Formula  Space group  Functional  Result
Mg2HfS4  P4122  r2SCAN  number of 5d electrons per hafnium atom in filled states 2.5; number of 3p electrons per sulfur atom in filled states 5.1; barycentre of the filled part of the S 3p band referenced to the valence band edge Ev -1.94 eV
Ba5Sr  No. 8  r2SCAN  number of 5p electrons per barium atom in filled states 6.0; EF-referenced center of mass of the occupied Ba 5p partial DOS -14.71 eV
Ho(TeO3)Cl  No. 62  r2SCAN  number of 3p electrons per chlorine atom in filled states 5.6; barycentre of the filled part of the Cl 3p band referenced to the valence band edge Ev -1.27 eV; number of 2p electrons per oxygen atom in filled states 4.9; barycentre of the filled part of the O 2p band referenced to the valence band edge Ev -2.09 eV
titanium monoantimonide  No. 194  r2SCAN  number of 3d electrons per titanium atom in filled states 3.0; EF-referenced center of mass of the occupied Ti 3d partial DOS -1.94 eV; number of 5s electrons per antimony atom in filled states 1.6; EF-referenced center of mass of the occupied Sb 5s partial DOS -9.92 eV; number of 5p electrons per antimony atom in filled states 3.8; EF-referenced center of mass of the occupied Sb 5p partial DOS -3.23 eV
12442-type KCa2Fe4As4F2  -  r2SCAN  number of 3p electrons per potassium atom in filled states 6.0; EF-referenced center of mass of the occupied K 3p partial DOS -14.55 eV; number of 3d electrons per iron atom in filled states 6.7; EF-referenced center of mass of the occupied Fe 3d partial DOS -2.87 eV; number of 4s electrons per arsenic atom in filled states 1.7; EF-referenced center of mass of the occupied As 4s partial DOS -11.12 eV
Ti4Pd2N  No. 227  r2SCAN  number of 3d electrons per titanium atom in filled states 2.8; EF-referenced center of mass of the occupied Ti 3d partial DOS -2.05 eV; number of 4d electrons per palladium atom in filled states 9.1; EF-referenced center of mass of the occupied Pd 4d partial DOS -4.17 eV; number of 2p electrons per nitrogen atom in filled states 4.2; EF-referenced center of mass of the occupied N 2p partial DOS -4.86 eV
CeIn3  No. 221  r2SCAN  number of 5p electrons per indium atom in filled states 1.8; EF-referenced center of mass of the occupied In 5p partial DOS -2.58 eV
Sr2CoAsN  P4/mmm  r2SCAN  number of 3d electrons per cobalt atom in filled states 7.5; EF-referenced center of mass of the occupied Co 3d partial DOS -2.45 eV; number of 4s electrons per arsenic atom in filled states 1.8; EF-referenced center of mass of the occupied As 4s partial DOS -10.01 eV; number of 4p electrons per arsenic atom in filled states 4.6; EF-referenced center of mass of the occupied As 4p partial DOS -1.88 eV
Y3Ir2PtZn3  P-62m  r2SCAN  number of 4d electrons per yttrium atom in filled states 2.2; EF-referenced center of mass of the occupied Y 4d partial DOS -2.82 eV; number of 5d electrons per iridium atom in filled states 8.3; EF-referenced center of mass of the occupied Ir 5d partial DOS -2.48 eV; number of 5d electrons per platinum atom in filled states 9.3; EF-referenced center of mass of the occupied Pt 5d partial DOS -3.48 eV
Sc3Hf2Al3  No. 71  r2SCAN  number of 3d electrons per scandium atom in filled states 1.9; EF-referenced center of mass of the occupied Sc 3d partial DOS -1.65 eV; number of 5d electrons per hafnium atom in filled states 3.1; EF-referenced center of mass of the occupied Hf 5d partial DOS -1.77 eV; number of 3p electrons per aluminum atom in filled states 2.4; EF-referenced center of mass of the occupied Al 3p partial DOS -2.57 eV
LaVSn  P4/nmm  r2SCAN  number of 5d electrons per lanthanum atom in filled states 2.1; EF-referenced center of mass of the occupied La 5d partial DOS -1.96 eV; number of 4f electrons per lanthanum atom in filled states 0.2; EF-referenced center of mass of the occupied La 4f partial DOS -1.30 eV; number of 3d electrons per vanadium atom in filled states 3.8; EF-referenced center of mass of the occupied V 3d partial DOS -1.37 eV
La4PdSe2S  P2/m  r²SCAN+rVV10  number of 4p electrons per selenium atom in filled states 4.4; EF-referenced center of mass of the occupied Se 4p partial DOS -4.20 eV; number of 3p electrons per sulfur atom in filled states 4.5; EF-referenced center of mass of the occupied S 3p partial DOS -4.45 eV
Ca6Si5N2  No. 59  r2SCAN  number of 3p electrons per silicon atom in filled states 3.3; EF-referenced center of mass of the occupied Si 3p partial DOS -2.87 eV; number of 2p electrons per nitrogen atom in filled states 4.7; EF-referenced center of mass of the occupied N 2p partial DOS -3.67 eV
Pt2Cu3Au3  No. 71  r2SCAN  number of 5d electrons per platinum atom in filled states 9.1; EF-referenced center of mass of the occupied Pt 5d partial DOS -2.89 eV; number of 3d electrons per copper atom in filled states 9.8; EF-referenced center of mass of the occupied Cu 3d partial DOS -2.38 eV; number of 5d electrons per gold atom in filled states 9.7; EF-referenced center of mass of the occupied Au 5d partial DOS -4.67 eV
La5Ir4Sn10  P4/mbm  r2SCAN  number of 5s electrons per tin atom in filled states 1.4; EF-referenced center of mass of the occupied Sn 5s partial DOS -7.51 eV; number of 5p electrons per tin atom in filled states 2.6; EF-referenced center of mass of the occupied Sn 5p partial DOS -2.77 eV
Hf2InC  R3m  r2SCAN  number of 2p electrons per carbon atom in filled states 3.3; EF-referenced center of mass of the occupied C 2p partial DOS -3.69 eV